formula & space group & theory & c-axis resistivity–mean free path product [10⁻¹⁶ Ω m²] \\
\hline
YPd2CuGa2 & P-3m1 & DFT-r2SCAN & 16.67 \\
SrAlSn3 & I4mm & DFT-PBEsol & 75.89 \\